First-principles data

[r2SCAN meta-GGA] HfTa5C6 (C2/m), Mn substituting for Ta (site 3 of 3), 1 in 15: a-axis lattice constant = 5.503 Å, b = 9.497 Å, cell parameter along the c axis = 5.486 Å, mean distance between the dopant and its 6 nearest neighbours = 2.219 Å, change in cell volume per atom = -0.417 %
[r2SCAN meta-GGA] Mg4In2N (I41/amd): a-axis lattice constant = 4.383 Å, cell parameter along the c axis = 26.47 Å
[r2SCAN meta-GGA] ordered Ta1.5Nb0.5V3Si3 (Amm2), W_Ta defect (next to 5 Si, 2 Ta and 8 V), 1 in 6: a-axis lattice constant = 4.891 Å, b = 12.66 Å, cell parameter along the c axis = 7.236 Å, mean distance between the dopant and its 15 nearest neighbours = 2.898 Å, change in cell volume per atom = -0.146 %
[r2SCAN meta-GGA] AuAg4Sn (Amm2): a-axis lattice constant = 4.741 Å, b = 3.115 Å, cell parameter along the c axis = 15.03 Å, ρ_calc = 11.18 g/cm3, mean distance to the closest neighbouring atom = 2.895 Å, smallest interatomic separation = 2.859 Å
[HSE06 hybrid DFT] AgAlTe2 (I-42d), Re_Ag defect, 1 in 8: a-axis lattice constant = 6.381 Å, cell parameter along the c axis = 11.99 Å, mean distance between the dopant and its 4 nearest neighbours = 2.646 Å, change in cell volume per atom = -1.001 %
[r2SCAN meta-GGA] A15 Ti3Ir, Li_Ti defect, 1 in 24: a-axis lattice constant = 4.987 Å, mean distance between the dopant and its 14 nearest neighbours = 2.895 Å, change in cell volume per atom = -0.545 %
[HSE06 hybrid DFT] MgZn2O3 (C2221): a-axis lattice constant = 4.550 Å, b = 13.72 Å, cell parameter along the c axis = 4.572 Å, ρ_calc = 4.726 g/cm3, mean distance to the closest neighbouring atom = 1.970 Å, smallest interatomic separation = 1.964 Å
[r2SCAN meta-GGA] ilmenite-type MgTiO3, Y_Mg defect, 1 in 8: a-axis lattice constant = 5.103 Å, cell parameter along the c axis = 14.00 Å, mean distance between the dopant and its 6 nearest neighbours = 2.237 Å, change in cell volume per atom = 2.807 %